DFT results

formula	method	result
Al(C$_2$H$_5$)I$_2$ + HI → AlI$_3$ + C$_2$H$_6$ (gas-phase protonolysis)	ωB97X-D3(BJ)	internuclear separation of the reacting Al–C bond in the first reactant 1.94 angstrom; Mayer bond order of the reacting Al-C bond in the first reactant 1.09; Hirshfeld charge of Al in the first reactant 0.43 e; H–I bond length (reacting bond, second reactant) 1.61 angstrom; Mayer's bond order for the reacting hydrogen-iodine bond in the second-listed reactant 0.99
gas-phase formation of Al(CH$_3$)ClI and SiH$_2$ICH$_3$ from Al(CH$_3$)$_2$Cl and SiH$_2$I$_2$ via ligand exchange	ωB97X-D3(BJ)	internuclear separation of the reacting Al–C bond in the first reactant 1.94 angstrom; Mayer bond order of the reacting Al-C bond in the first reactant 1.10; Hirshfeld charge of Al in the first reactant 0.58 e; Si–I bond length (reacting bond, second reactant) 2.41 angstrom; Mayer's bond order for the reacting silicon-iodine bond in the second-listed reactant 1.18; Si Hirshfeld charge (reactant 2) 0.24 e